Crystal & Symmetry & Case & Method & Remark & Result \\
\hline
surface reaction SiIOC(CH3)(CHC(CH3)(O))(ads) → acac(ads) + SiI(ads) on PtSi(011) with Si termination (lattice parameters b < a < c) & - & acac: acetylacetonate & rev-vdW-DF2 & not checked against measurements & ΔE_rxn (species adsorbed separately) 0.61 eV \\
melt-quenched amorphous InGaZnO4 (quench rate 270 K/ps) & - & In atom (bonded to 5 O; 3.32 Å from the defect) at an O vacancy holding one H (charge -1; as H on metal; the missing O was bonded to 2 In and 1 Ga; nearest metals Zn at 1.7 Å, In at 2.0 Å, In at 2.5 Å, Zn at 3.0 Å and Ga at 3.5 Å) & DFT-r2SCAN & not checked against measurements; a learned potential made the glass; it may ionize in a larger cell; metals trap two of the electrons, and in HSE06 such forms are almost never as stable as charge +1; without the cell's charged background, about 0.2 eV higher per unit of positive charge; with the core hole its sign may differ & initial-state ΔBE(In 1s) vs. the In mean in the defect-free film -0.01 eV; initial-state ΔBE(In 1s) vs. the same atom without the defect 0.10 eV \\
a-Al2O3 with an OH site density of 7.2 sites/nm² & - & isopropoxodimethylaluminium adsorbed on a full inhibitor layer of acetylacetone (enol) (bound by Hacac + OH* → C5H7O2* + H2O; 3.6 per nm²), lateral cell area: 1.11 nm² & transition-state theory on ωB97M-V//r2SCAN+rVV10 & not checked against measurements; one patch of a glass that a learned potential made; the slab has a lower form; with estimated vibrations & kB T² d ln k_des/dT for molecular desorption at 250 °C 1.62 eV; 150 °C rate constant for desorption as the intact molecule, as log10(k/s⁻¹) 2.2; 250 °C rate constant for desorption as the intact molecule, as log10(k/s⁻¹) 5.9; 350 °C rate constant for desorption as the intact molecule, as log10(k/s⁻¹) 8.4 \\
layer of adsorbed C5H5 on an Ir(211) slab & - & simulation cell of 1.82 nm² in the surface plane & rev-vdW-DF2 & a forced packing, past saturation & electron work function at a surface coverage of 4.4 nm⁻² 3.94 eV; average Bader charge per adsorbate at a coverage of 4.4 nm⁻² -0.26 e; electron work function at a surface coverage of 4.9 nm⁻² 4.17 eV; average Bader charge per adsorbate at a coverage of 4.9 nm⁻² -0.24 e \\
wurtzite AlN co-doped with Mg (16.7% of cation sites) and Ta (8.33% of cation sites) & - & (0001) film, 0% biaxial strain, Al36Mg8Ta4N48 SQS cell, homogeneous polarization switching via the h-BN-like structure & r2SCAN+rVV10 & not checked against measurements & polarization switching barrier 317.0 meV per formula unit; energy of the polarization-reversed state with respect to the starting state, for a fixed dopant arrangement 6.6 meV per formula unit; Ps = ΔP/2 along the c axis 127.3 μC/cm2 \\
CoSi2 & Fm-3m, no. 225 & (100) facet, outer planes as cut: Co/Si2/Co/Si2 at depths of 0.0/1.3/2.7/4.0 Å & rev-vdW-DF2 & not checked against measurements & surface energy γ (at mid-range chemical potentials) 3.0 J/m^2; surface energy γ (Si-poor limit) 2.9 J/m^2; surface energy γ (Si-rich limit) 3.1 J/m^2 \\
TiN (100), bare & - & reaction [C4H9S]* + Ru(tmm)(CO)3 → [C4H9S]Ru(tmm)(CO)2* + CO (Ru(tmm)(CO)3 = tricarbonyl(trimethylenemethane)ruthenium) at a full inhibitor layer of butanethiol (bound by BuSH → C4H9S* + ½ H2; 5.6 per nm²), less one molecule per cell,, 1.78 nm² periodic slab, gas held at 10 Pa & transition-state theory on r2SCAN+rVV10 & not checked against measurements; from a constrained structure, not a true saddle; the reference layer relaxed to a lower form; with estimated vibrations & log₁₀ of the Arrhenius prefactor for the surface reaction starting from the adsorbed state, in s⁻¹, at 250 °C 11.3; log10 k_fwd (k_fwd in s⁻¹, adsorbed reactant) at 250 °C -19.1 \\
reaction N2H4* + O* → NH2NH* + OH* on the Mo(110) surface & - & - & harmonic transition-state theory on r2SCAN+rVV10//rev-vdW-DF2 & the same calculation in rev-vdW-DF2 missed its lab check on barriers; the barrier may be too low, as DFT didn't follow the whole path & base-10 logarithm of the per-site forward rate constant in s⁻¹ at 200 °C and unit coverages 6.1; base-10 logarithm of the per-site forward rate constant in s⁻¹ at 300 °C and unit coverages 7.3; base-10 logarithm of the per-site forward rate constant in s⁻¹ at 400 °C and unit coverages 8.1; log10 kb (s⁻¹ per site, unit coverages) at 300 °C 5.9 \\